First-principles data

According to PBEsol (partly with r2SCAN force constants) + T-matrix and Boltzmann transport, N substituting for O in periclase (MgO) (neutral, 1 unpaired electron, 1e20 defects/cm³) (remark: the same calculation in r2SCAN missed its lab check; leaves out scattering by the defect's spin or reorientation; the change in the bonds probably reaches beyond the atoms calculated; sensitive to a small gap between the defect's levels) has an average phonon-defect scattering rate at 2 THz of 0.49 ns⁻¹, an average phonon-defect scattering rate at 3 THz of 2.8 ns⁻¹, an average phonon-defect scattering rate at 4 THz of 11 ns⁻¹, an average phonon-defect scattering rate at 6 THz of 51 ns⁻¹, an average phonon-defect scattering rate at 8 THz of 63 ns⁻¹ and an average phonon-defect scattering rate at 12 THz of 79 ns⁻¹. According to PBEsol (partly with r2SCAN force constants) + T-matrix and Boltzmann transport, As substituting for C in beta-SiC (charge +1, no free-carrier scattering, 1e20 defects/cm³) (remark: the same calculation in r2SCAN missed its lab check on dopants that give free carriers; the defect's scattering is probably a little low) has an average phonon-defect scattering rate at 2 THz of 0.56 ns⁻¹, an average phonon-defect scattering rate at 3 THz of 4.8 ns⁻¹, an average phonon-defect scattering rate at 4 THz of 44 ns⁻¹, an average phonon-defect scattering rate at 6 THz of 180 ns⁻¹, an average phonon-defect scattering rate at 8 THz of 110 ns⁻¹ and an average phonon-defect scattering rate at 12 THz of 84 ns⁻¹. At the PBEsol (partly with r2SCAN force constants) + T-matrix and Boltzmann transport level, interstitial B in C [Fd-3m] (charge -1, no free-carrier scattering, 1e20 defects/cm³) (remark: the same calculation in r2SCAN missed its lab check on dopants that give free carriers; from a small supercell, whose images affect the defect strongly) shows an average phonon-defect scattering rate at 4 THz of 0.38 ns⁻¹, an average phonon-defect scattering rate at 6 THz of 2.4 ns⁻¹, an average phonon-defect scattering rate at 8 THz of 12 ns⁻¹, an average phonon-defect scattering rate at 12 THz of 190 ns⁻¹, an average phonon-defect scattering rate at 16 THz of 140 ns⁻¹ and an average phonon-defect scattering rate at 24 THz of 98 ns⁻¹. According to HSE06 (partly with r2SCAN force constants) + T-matrix and Boltzmann transport, Sb substituting for Ga in corundum-type Ga2O3 (neutral, 1e20 defects/cm³) (remark: the same calculation in r2SCAN missed its lab check) has an average phonon-defect scattering rate at 1.5 THz of 1.7 ns⁻¹, an average phonon-defect scattering rate at 2 THz of 6.3 ns⁻¹, an average phonon-defect scattering rate at 3 THz of 110 ns⁻¹, an average phonon-defect scattering rate at 4 THz of 100 ns⁻¹, an average phonon-defect scattering rate at 6 THz of 62 ns⁻¹ and an average phonon-defect scattering rate at 8 THz of 120 ns⁻¹. According to HSE06 (partly with r2SCAN force constants) + T-matrix and Boltzmann transport, Sn substituting for Si in zinc-blende Ge0.5Si0.5 (ordered model, neutral, 1e20 defects/cm³) (remark: the same calculation in r2SCAN missed its lab check; the real, disordered material conducts heat much less well) has an average phonon-defect scattering rate at 0.5 THz of 0.017 ns⁻¹, an average phonon-defect scattering rate at 1 THz of 0.36 ns⁻¹, an average phonon-defect scattering rate at 1.5 THz of 3.7 ns⁻¹, an average phonon-defect scattering rate at 2 THz of 72 ns⁻¹, an average phonon-defect scattering rate at 3 THz of 60 ns⁻¹ and an average phonon-defect scattering rate at 4 THz of 39 ns⁻¹. At the PBEsol (partly with r2SCAN force constants) + T-matrix and Boltzmann transport level, Sb substituting for Ga in GaInZnO4 [R3m] (ordered model, neutral, 1e20 defects/cm³) (remark: the same calculation in r2SCAN missed its lab check; the real, disordered material conducts heat much less well) shows an average phonon-defect scattering rate at 0.5 THz of 0.096 ns⁻¹, an average phonon-defect scattering rate at 1 THz of 3.4 ns⁻¹, an average phonon-defect scattering rate at 1.5 THz of 140 ns⁻¹, an average phonon-defect scattering rate at 2 THz of 120 ns⁻¹, an average phonon-defect scattering rate at 3 THz of 52 ns⁻¹ and an average phonon-defect scattering rate at 4 THz of 42 ns⁻¹. According to HSE06 (partly with r2SCAN force constants) + T-matrix and Boltzmann transport, Sc substituting for Ga in cubic GaAs (neutral, 1e20 defects/cm³) (remark: the same calculation in r2SCAN missed its lab check; from a small supercell, whose images affect the defect strongly) has an average phonon-defect scattering rate at 0.5 THz of 0.072 ns⁻¹, an average phonon-defect scattering rate at 1 THz of 1.5 ns⁻¹, an average phonon-defect scattering rate at 1.5 THz of 15 ns⁻¹, an average phonon-defect scattering rate at 2 THz of 87 ns⁻¹, an average phonon-defect scattering rate at 3 THz of 34 ns⁻¹ and an average phonon-defect scattering rate at 4 THz of 2.9 ns⁻¹. According to r2SCAN + T-matrix and Boltzmann transport, an interstitial H atom in wurtzite ZnO [P63mc] (charge +1, no free-carrier scattering, 1e20 defects/cm³) (remark: this method missed its lab check on dopants that give free carriers; the defect's scattering is probably a little low; the longest shear waves are probably too slow; rough, as an atom is too loosely held to be harmonic) has an average phonon-defect scattering rate at 0.5 THz of 0.31 ns⁻¹ and an average phonon-defect scattering rate at 1 THz of 8.5 ns⁻¹. According to PBEsol (partly with r2SCAN force constants) + T-matrix and Boltzmann transport, Be on Si's site in diamond cubic Si [Fd-3m] (charge -2, no free-carrier scattering, 1e20 defects/cm³) (remark: the same calculation in r2SCAN missed its lab check on dopants that give free carriers) has an average phonon-defect scattering rate at 1 THz of 0.042 ns⁻¹, an average phonon-defect scattering rate at 1.5 THz of 0.22 ns⁻¹, an average phonon-defect scattering rate at 2 THz of 0.71 ns⁻¹, an average phonon-defect scattering rate at 3 THz of 7.3 ns⁻¹, an average phonon-defect scattering rate at 4 THz of 24 ns⁻¹ and an average phonon-defect scattering rate at 6 THz of 27 ns⁻¹. At the HSE06 (partly with r2SCAN force constants) + T-matrix and Boltzmann transport level, C substituting for As in cubic BAs (charge -1, no free-carrier scattering, 1e20 defects/cm³) (remark: the same calculation in r2SCAN missed its lab check on dopants that give free carriers; from a small supercell, whose images affect the defect strongly) shows an average phonon-defect scattering rate at 1.5 THz of 0.14 ns⁻¹, an average phonon-defect scattering rate at 2 THz of 0.42 ns⁻¹, an average phonon-defect scattering rate at 3 THz of 2.0 ns⁻¹, an average phonon-defect scattering rate at 4 THz of 8.1 ns⁻¹, an average phonon-defect scattering rate at 6 THz of 46 ns⁻¹ and an average phonon-defect scattering rate at 8 THz of 71 ns⁻¹. According to HSE06 (partly with r2SCAN force constants) + T-matrix and Boltzmann transport, La substituting for In in ZB InP (neutral, 1e20 defects/cm³) (remark: the same calculation in r2SCAN missed its lab check; from a small supercell, whose images affect the defect strongly) has an average phonon-defect scattering rate at 0.5 THz of 0.26 ns⁻¹, an average phonon-defect scattering rate at 1 THz of 13 ns⁻¹, an average phonon-defect scattering rate at 1.5 THz of 110 ns⁻¹, an average phonon-defect scattering rate at 2 THz of 62 ns⁻¹ and an average phonon-defect scattering rate at 3 THz of 31 ns⁻¹. According to PBEsol (partly with r2SCAN force constants) + T-matrix and Boltzmann transport, substitutional O in diamond-cubic Ge [Fd-3m] (charge -1, 1 unpaired electron, O relaxed off the site, like an interstitial beside a vacancy, no free-carrier scattering, 1e20 defects/cm³) (remark: the same calculation in r2SCAN missed its lab check on dopants that give free carriers; leaves out scattering by the defect's spin or reorientation; from a small supercell, whose images affect the defect strongly; the host's gap nearly or wholly closes in this functional; rough, as an atom is too loosely held to be harmonic; the force constants are rough; sensitive to a small gap between the defect's levels) has an average phonon-defect scattering rate at 0.5 THz of 0.69 ns⁻¹, an average phonon-defect scattering rate at 1 THz of 24 ns⁻¹, an average phonon-defect scattering rate at 1.5 THz of 170 ns⁻¹, an average phonon-defect scattering rate at 2 THz of 100 ns⁻¹, an average phonon-defect scattering rate at 3 THz of 94 ns⁻¹ and an average phonon-defect scattering rate at 4 THz of 74 ns⁻¹. At the PBEsol (partly with r2SCAN force constants) + T-matrix and Boltzmann transport level, Ga substituting for In in bixbyite In2O3 (S6-symmetric In site, charge +2, no free-carrier scattering, 1e20 defects/cm³) (remark: the same calculation in r2SCAN missed its lab check on dopants that give free carriers; the defect's scattering is probably a little low; rough, as an atom is too loosely held to be harmonic) shows an average phonon-defect scattering rate at 0.5 THz of 0.22 ns⁻¹, an average phonon-defect scattering rate at 1 THz of 4.3 ns⁻¹, an average phonon-defect scattering rate at 1.5 THz of 32 ns⁻¹, an average phonon-defect scattering rate at 2 THz of 97 ns⁻¹, an average phonon-defect scattering rate at 3 THz of 120 ns⁻¹ and an average phonon-defect scattering rate at 4 THz of 110 ns⁻¹. At the PBEsol (partly with r2SCAN force constants) + T-matrix and Boltzmann transport level, Si substituting for N in BN [F-43m] (charge -1, no free-carrier scattering, 1e20 defects/cm³) (remark: the same calculation in r2SCAN missed its lab check on dopants that give free carriers; the defect's scattering is probably a little low) shows an average phonon-defect scattering rate at 3 THz of 0.083 ns⁻¹, an average phonon-defect scattering rate at 4 THz of 0.28 ns⁻¹, an average phonon-defect scattering rate at 6 THz of 1.7 ns⁻¹, an average phonon-defect scattering rate at 8 THz of 8.3 ns⁻¹, an average phonon-defect scattering rate at 12 THz of 190 ns⁻¹ and an average phonon-defect scattering rate at 16 THz of 150 ns⁻¹. According to PBEsol (partly with r2SCAN force constants) + T-matrix and Boltzmann transport, P on N's site in beta-Si3N4 [P63/m] (6h N site, charge +1, 1 unpaired electron, no free-carrier scattering, 1e20 defects/cm³) (remark: the same calculation in r2SCAN missed its lab check on dopants that give free carriers; the defect's scattering is probably a little low; leaves out scattering by the defect's spin or reorientation; this method makes the pure crystal's conductivity far too high; rough, as an atom is too loosely held to be harmonic) has an average phonon-defect scattering rate at 2 THz of 22 ns⁻¹, an average phonon-defect scattering rate at 3 THz of 100 ns⁻¹, an average phonon-defect scattering rate at 4 THz of 160 ns⁻¹, an average phonon-defect scattering rate at 6 THz of 100 ns⁻¹, an average phonon-defect scattering rate at 8 THz of 120 ns⁻¹ and an average phonon-defect scattering rate at 12 THz of 130 ns⁻¹. At the PBEsol (partly with r2SCAN force constants) + T-matrix and Boltzmann transport level, Co substituting for Al in cubic AlP (charge -1, 3 unpaired electrons, no free-carrier scattering, 1e20 defects/cm³) (remark: the same calculation in r2SCAN missed its lab check on dopants that give free carriers; the defect's scattering is probably a little low; leaves out scattering by the defect's spin or reorientation) shows an average phonon-defect scattering rate at 1 THz of 0.079 ns⁻¹, an average phonon-defect scattering rate at 1.5 THz of 0.49 ns⁻¹, an average phonon-defect scattering rate at 2 THz of 2.0 ns⁻¹, an average phonon-defect scattering rate at 3 THz of 22 ns⁻¹, an average phonon-defect scattering rate at 4 THz of 42 ns⁻¹ and an average phonon-defect scattering rate at 6 THz of 43 ns⁻¹.